Calculated properties

[LAK] trigonal ordered Sr0.5Ca0.5Si2 (P-3m1, No. 164): near-Fermi-level density of states (DOS, window half-width ≈ 0.4 eV) = 0.135 states/eV per atom
[PBEsol] monoclinic AgInSn3 (C2/m, No. 12) (remark: without LO-TO splitting): maximum zone-center phonon frequency (no LO-TO splitting) = 138 1/cm
[rMS-RPBEl] tetragonal YNb2Pd9 (I4/mmm, No. 139): near-Fermi-level density of states (DOS, window half-width ≈ 0.4 eV) = 0.449 states/eV per atom
[SCAN+rVV10] tetragonal RhPt5(110) surface (P4/mmm, No. 123), 7.8-Å-thick slab: vacuum work function = 5.82 eV
[r2SCAN+SOC] ScZr4Cu (P4/mmm), (110) surface, 8.9 Å film (remark: doubtful: it includes the strain energy of another functional's geometry): specific surface energy = 1.55 J m-2
[r2SCAN+SOC] tetragonal Pt2Cu3(110) surface (P42/m, No. 84), 8.2-Å-thick slab: specific surface energy = 2.05 J m-2
[r²SCAN] Co3Ag (P-6m2): unit cell dimension a = 2.614 angstrom, lattice parameter c = 8.472 angstrom
[HSE06] tetragonal La2ScGe2(100) surface (P4/mbm, No. 127), 7.5-Å-thick slab: calculated bandgap energy = 0.00 eV
[SG4] monoclinic Zr2Ti3RuN6(010) surface (C2/m, No. 12), 9.2-Å-thick slab (remark: doubtful: it includes the strain energy of another functional's geometry): specific surface energy = 2.59 J m-2
[HSE06] monoclinic ordered AgGaS0.5Se1.5 (C2, No. 5), Ge_Ga defect, 1 in every 8 substituted: calculated maximum bandgap in the neighbourhood of the Fermi energy = 0.981 eV, calculated electronic gap between occupied and empty levels = 0.000 eV
[r²SCAN] CuAl2O4 (Fd-3m): formation enthalpy = -2.56 eV atom⁻¹; vs expt.: formation enthalpy = -1823 kJ/mol (298 K)
[PBEsol] ScMoB2 (Amm2), (010) surface, 8.1 Å film: specific surface energy = 3.36 J m-2
[HSE06] triclinic SrV4O10 (P-1, No. 2) (remark: doubtful): calculated maximum bandgap in the neighbourhood of the Fermi energy = 2.681 eV
[HSE12s] rhombohedral Sc4Au2CuGa(11-20) surface (R-3m, No. 166), 7.0-Å-thick slab: calculated bandgap energy = 0.00 eV
[HSE06] MgCN2 (R-3m), Pd substituting for Mg, 1 in 16: calculated electronic gap between occupied and empty levels = 2.441 eV, total magnetization of the cell = 2 μ_B, largest local spin magnetic moment μ_spin = 1.259 μ_B
[r2SCAN+SOC] tetragonal PdNiGe (P4/nmm, No. 129), Sn_Ge defect, 1 in every 8 substituted: near-Fermi-level density of states (DOS, window half-width ≈ 0.4 eV) = 0.224 states/eV per atom
[HSE06] tetragonal SrFeB (P4/nmm, No. 129): calculated bandgap energy = 0.00 eV
[DD-RSH-CAM] tetragonal germanium disulphide (I-42d, No. 122), Ir_Ge defect, x_Ir = 10%: total magnetization of the cell = 1 μ_B, largest local spin magnetic moment μ_spin = 0.542 μ_B
[r2SCAN+SOC] tetragonal Pt9In2Bi (P4/mmm, No. 123), Sn_Bi defect, 1 in every 4 substituted (remark: doubtful: it includes the strain energy of another functional's geometry): substitution energy = -1.75 eV
[r2SCAN+SOC] CuAu-ordered copper indium disulfide, Hf_In defect, 1 in every 8 substituted: substitution energy = -0.95 eV
[r²SCAN] monoclinic ordered Ge3.5Si3.5C (Cm, No. 8): unit cell dimension a = 24.39 angstrom, lattice parameter b = 3.753 angstrom, lattice parameter c = 6.449 angstrom
[rMGGAC] tetragonal NaBeP(101) surface (P4/nmm, No. 129), 13.0-Å-thick slab: conduction band minimum below the vacuum level = 3.40 eV
[WC] orthorhombic Ca2Cu3O5(100) surface (Cmmm, No. 65), 3.8-Å-thick slab: near-Fermi-level density of states (DOS, window half-width ≈ 0.2 eV) = 0.618 states/eV per atom
[PBEsol] W3MoN4 (Pmn21): near-Fermi-level density of states (DOS, window half-width ≈ 0.4 eV) = 0.511 states/eV per atom, modulus of rigidity (Hill average) = 176.8 GPa, E_Hill = 461.8 GPa, Voigt-Reuss-Hill Poisson ratio ν_VRH = 0.306, longitudinal wave velocity of the polycrystalline aggregate = 6.593 km s⁻¹, isotropic aggregate V_S = 3.483 km s⁻¹
[PBEsol+DMFT] tetragonal ordered Fe2Ga0.5Al2.5(110) surface (P4/mmm, No. 123), 4.1-Å-thick slab: calculated bandgap energy = 0.00 eV
[optB88-vdW] WC-type zirconium monotelluride, I_Te defect, 1 in every 18 substituted: near-Fermi-level density of states (DOS, window half-width ≈ 0.4 eV) = 0.354 states/eV per atom
[PET-OMat-S (machine-learned potential)] monoclinic Rb2AcLaS4 (P2/m, No. 10), Cl_S defect (next to 2 Ac, 1 La and 3 Rb), 1 in every 16 substituted: substitution energy = -0.43 eV
[HSE03] Pt5Ag6, (100) slab, film thickness ~9 Å, {211}-oriented with respect to the parent cubic axes, Pd in place of the outermost Pt: vacuum work function = 4.68 eV
[MACE-MPA-0 (machine-learned potential)] trigonal Ir2RhCo3(11-20) surface (P3m1, No. 156), 5.3-Å-thick slab: specific surface energy = 2.42 J m-2
[PBEsol] tetragonal Mg5Rh4In(110) surface (P4/mmm, No. 123), 4.4-Å-thick slab: specific surface energy = 1.42 J m-2
[r²SCAN] hexagonal Mg2Sc3Pt3 (P63/mcm, No. 193), Pd_Pt defect, 1 in every 12 substituted: unit cell dimension a = 7.999 angstrom, lattice parameter c = 5.472 angstrom, mean distance between the dopant and its 9 nearest neighbours = 2.836 angstrom, ΔV_atom/V_atom = 0.034 %
[HSE06] SrMg4Zn (Pmma), neutral Mg-on-Sr antisite, 48-atom cell: near-Fermi-level density of states (DOS, window half-width ≈ 0.4 eV) = 0.405 states/eV per atom